Simulation summary

r2SCAN+rVV10 predicts that RbTe6 in C2/c has a formation energy from the elements of -0.31 eV atom⁻¹. r2SCAN+rVV10 predicts that Tl2HgCl3F in Immm, orthorhombic has an energy above hull (E_hull) of 57 meV atom⁻¹, a cohesive energy (E_coh) of 2.68 eV atom⁻¹, a calculated density of 6.50 g/cm^3 and a formation enthalpy with spin-orbit coupling of -1.153 eV atom⁻¹. DFT-r2SCAN predicts that CaAu4In in Cmcm, orthorhombic has a real permittivity ε′ at 633 nm of -17 and an imaginary permittivity ε″ at 633 nm of 15. DFT-r2SCAN predicts that SrAu2In5 in Immm has an absorptive part of the interband relative permittivity at 0.5 eV of 55, an absorptive part of the interband relative permittivity at 0.75 eV of 61, an absorptive part of the interband relative permittivity at 1 eV of 52, an absorptive part of the interband relative permittivity at 1.25 eV of 44, an absorptive part of the interband relative permittivity at 1.5 eV of 44 and an absorptive part of the interband relative permittivity at 2 eV of 27. DFT-r2SCAN gives LaSc4Mg5 in P4/mmm a log-log slope of magnetic moment versus volume of 1.27 and an incompressibility K of 46.3 GPa. r2SCAN+U gives NiV11O18 in P1 a maximum ρλ over the transport axes of 93.6 ×10⁻¹⁶ Ω m² and a spin polarization of the current of 100 %. DFT-r2SCAN predicts that BaZn2SbAs in P4/nmm, tetragonal has a closest Zn–As contact distance of 2.64 Å, a closest Zn–Sb contact distance of 2.76 Å and a closest Ba–Zn contact distance of 3.36 Å. r2SCAN+U gives Bi17W3O34 in P1, triclinic a mean atomic volume of 16.2 Å³/atom. r2SCAN shifted to the HSE06 gap gives Na2Ru3O8 in C2/m, monoclinic a refractive index extrapolated to infinite wavelength of 2.71, an electronic contribution to the dielectric constant of 7.32, a n at 589 nm of 2.73, a long-wavelength Δn of 0.854, a birefringence value (Δn) at λ = 589 nm of 1.440 and an absorption threshold for vertical transitions at α = 1 μm⁻¹ of 1.77 eV. DFT-r2SCAN predicts that Sc3PdPt2 in P-3m1, trigonal has an average Bader volume per Sc atom of 10.3 Å³, an average Bader volume per Pd atom of 22.4 Å³ and an average Bader volume per Pt atom of 26.6 Å³. DFT-r2SCAN predicts that Ba2Pt9Ga16 in Immm has a DOS at the Fermi level of 0.36 per eV per atom. r2SCAN+rVV10 shifted to the HSE06 gap gives SmBrClF in R3m, rhombohedral a refractive index extrapolated to infinite wavelength of 1.85, an electronic contribution to the dielectric constant of 3.42, a n at 589 nm of 1.88, a long-wavelength Δn of 0.029, a birefringence value (Δn) at λ = 589 nm of 0.031 and an Abbe coefficient of 36. DFT-r2SCAN predicts that VPdAl2 in P4/mmm, tetragonal has an EFG tensor eigenvalue V_zz for V of 0.63 ×10²¹ V/m², a quadrupole asymmetry parameter for vanadium of 0.00, a V quadrupolar coupling constant C_Q (absolute value) of 0.791 MHz, a highest ν_NQR(V) of 0.169 MHz, an EFG tensor eigenvalue V_zz for Pd of 6.86 ×10²¹ V/m² and a quadrupole asymmetry parameter for palladium of 0.00. r2SCAN+rVV10 predicts that C12H8FeN2 in P21/m, monoclinic has an average Bader volume per N atom of 22.1 Å³, an average Bader volume per H atom of 6.2 Å³, an average Bader volume per Fe atom of 10.1 Å³ and an average Bader volume per C atom of 10.2 Å³. DFT-r2SCAN predicts that SrCa2MoO6 in P21/c has an average Bader volume per Sr atom of 16.3 Å³, an average Bader volume per Ca atom of 12.1 Å³, an average Bader volume per Mo atom of 8.4 Å³ and an average Bader volume per O atom of 14.6 Å³. DFT-HSE06 predicts that LaAu2(SO4)4 in C2/m, monoclinic has a calculated minimum direct band gap of 2.12 eV and a calculated E_g (with SOC) of 2.00 eV.